Within DFT (PBE), Ga2Al2AsP3 (Fmm2) is found to have a harmonic mean of the directional hole effective masses of 0.248 m0.
trigonal AlGa3Y4N8 (P3m1) was studied in DFT (PBEsol) (remark: doubtful), where its harmonic mean of the directional hole effective masses equals 2.661 m0.
Within DFT (PBE), monoclinic Ta2ScLuSe8 (Cm) (under biaxial strain of +3% in the (010) plane, other dimensions fixed) is found to have a harmonic mean of the directional hole effective masses of 1.308 m0, an elastic strain energy of 12.44 meV/atom and a half-trace of the in-plane stress tensor (compression negative) of 2.212 GPa.
orthorhombic SnSi5 (Imm2) (under an applied pressure of 1 GPa) was studied in DFT (PBEsol) (remark: doubtful: the gap is so narrow that the bands may be inverted), where its harmonic mean of the directional hole effective masses equals 0.192 m0.
tetragonal BiLa3O4Cl4 (I4mm) was studied in vdW-DF-C09, where its harmonic mean of the directional hole effective masses equals 2.181 m0.
Within GLLB-SC, monoclinic Mo2W2S5Se3 (Pm) (uniaxially strained by +2.4% along [100]) is found to have a harmonic mean of the directional hole effective masses of 0.767 m0.
ilmenite silver antimonate was studied in r2SCAN meta-GGA (remark: doubtful), where its harmonic mean of the directional hole effective masses equals 1.937 m0.
Within DFT (PBE), orthorhombic In5Y3N8 (Cmm2) (biaxial ε_∥ = +2.4%, (001) plane) (remark: doubtful) is found to have a harmonic mean of the directional hole effective masses of 0.536 m0.
Within PBEsol+U, tetragonal Ti2SnBaO6 (P4/mmm) (remark: doubtful) is found to have a harmonic mean of the directional hole effective masses of 0.840 m0.
tetragonal PbSi4C5 (I-4m2) was studied in r2SCAN meta-GGA (remark: doubtful), where its harmonic mean of the directional hole effective masses equals 0.555 m0.
Within DFT (PBEsol), TaVMoO8 (Cm) (-4.5% biaxial strain in the (100) plane, other dimensions held) is found to have a harmonic mean of the directional hole effective masses of 2.043 m0, an elastic strain energy of 70.96 meV/atom and a half-trace of the in-plane stress tensor (compression negative) of -20.82 GPa.
trigonal Mg2PI (P3m1) was studied in DFT-LDA, where its harmonic mean of the directional hole effective masses equals 0.386 m0.